Computed values

vdW-DF2 run on RbPtO6I (#149), (11-20) surface plane, 5.2 Å thick film finished: electron affinity (EA) = 4.70 eV
r2SCAN+D3(BJ) run on Hf3Ti2S4Se6 (#8), nanosheet, 2-layer finished: electron affinity (EA) = 5.46 eV
HISS run on PbSn2S2Se (#36), (110) surface plane, 17.0 Å thick film (remark: doubtful: the cells may differ in a second way, such as a distortion that only some of them made, so their differences needn't come from the stated change) finished: electron affinity (EA) = 3.36 eV
HSE06 run on ordered Mg0.5Cd0.5S (#160), (11-20) surface plane, 6.1 Å thick film finished: electron affinity (EA) = 3.29 eV
HISS run on Pb2CdSnTe4 (#160), (11-20) surface plane, 6.7 Å thick film finished: electron affinity (EA) = 4.29 eV
HISS run on Ca2CdSbBi (#36), (100) surface plane, 7.0 Å thick film finished: electron affinity (EA) = 3.76 eV
HSE06 run on Li2RaGeSe4 (#121), (100) surface plane, 10.5 Å thick film finished: electron affinity (EA) = 3.65 eV
OFR2 run on Lu2CAt2 (#164), nanosheet, number of layers: 1 finished: electron affinity (EA) = 4.01 eV
r2SCAN run on Ba2CN2Br2 (#12), (010) surface plane, 11.5 Å thick film finished: electron affinity (EA) = 1.19 eV
r2SCAN+rVV10 run on CdBr2 (#166), nanosheet, 2-layer finished: electron affinity (EA) = 3.85 eV
PBEsol run on Pb4S3Se (Pmmn), (100) surface, 4.2 Å film finished: electron affinity (EA) = 3.18 eV
r2SCAN run on AgCd2AlO4 (#121), (100) surface plane, 10.1 Å thick film finished: electron affinity (EA) = 6.07 eV
PBEsol run on CsInBr3 (P-1), (010) surface, 15.0 Å film finished: electron affinity (EA) = 3.05 eV
r2SCAN run on Bi5SbS4Te5 (#8), nanosheet, 2-layer (remark: doubtful) finished: electron affinity (EA) = 4.64 eV
HSE12 run on PtSnS (#29), (100) surface plane, 12.2 Å thick film finished: electron affinity (EA) = 4.44 eV
r2SCAN+D3(BJ) run on InGa4NAs4 (#160), (11-20) surface plane, 3.9 Å thick film finished: electron affinity (EA) = 3.43 eV
PBEsol run on Li4UO5 (#87), (110) surface plane, 9.5 Å thick film finished: electron affinity (EA) = 3.27 eV
HSE06 run on CdVO3 (#62), (100) surface plane, 21.4 Å thick film finished: electron affinity (EA) = 2.65 eV
PBEsol run on Rb2TlBr3 (#71), (100) surface plane, 9.5 Å thick film finished: electron affinity (EA) = 1.53 eV
r2SCAN run on Cd3S2Se (#186), (10-10) surface plane, 10.9 Å thick film finished: electron affinity (EA) = 4.35 eV
r2SCAN run on Ba2Hf3O8 (#12), (110) surface plane, 17.1 Å thick film finished: electron affinity (EA) = 1.02 eV
PBEsol run on SrCeN2 (#166), (11-20) surface plane, 10.8 Å thick film finished: electron affinity (EA) = 1.55 eV
HSE06 run on ullmannite-type IrSbSe, (001) surface plane, 6.2 Å thick film finished: electron affinity (EA) = 4.30 eV
HSE06 run on NaSnBr3, nanosheet finished: electron affinity (EA) = 3.75 eV
HSE06 run on MgZnS2 (Pnma), (001) surface, 6.9 Å film finished: electron affinity (EA) = 3.02 eV
SCAN run on MgPbSSe (#187), (11-20) surface plane, 6.0 Å thick film finished: electron affinity (EA) = 4.34 eV
r2SCAN run on KScSe2 (#160), (11-20) surface plane, 9.8 Å thick film finished: electron affinity (EA) = 2.77 eV
HSE12s run on Hf2PtSe3Te3 (Cm), sheet, 2 layers (remark: doubtful: this k-mesh is coarse for a metal) finished: electron affinity (EA) = 4.32 eV
HSE06 run on Al4PAsSb2 (#156), (11-20) surface plane, 8.3 Å thick film finished: electron affinity (EA) = 3.68 eV
PBEsol run on ScSH (#187), (11-20) surface plane, 6.9 Å thick film finished: electron affinity (EA) = 3.74 eV
r2SCAN run on ordered GaAs0.5Sb0.5 (#31), (100) surface plane, 4.2 Å thick film finished: electron affinity (EA) = 3.76 eV
HSE06 run on SrAg2Te2 (#15), (001) surface plane, 6.8 Å thick film finished: electron affinity (EA) = 3.34 eV